We ran HSE06 on r2SCAN+rVV10 geometries on Sn-doped tetragonal Hf0.5Zr0.5O2 (P42/nmc) with 6.25% of the cation sites substituted (epitaxial constraint: polar phase (001), biaxial strain 0%, orientation of lowest energy for this phase, 1 SQS, Hf15Zr15Sn2O64) (remark: not checked against measurements) and found that its highest occupied electronic level measured from that of the polar Pca2_1 film, with energies lined up at the anions is -0.15 eV and its CBO with respect to the polar Pca21 film, aligned at the anions is 0.25 eV.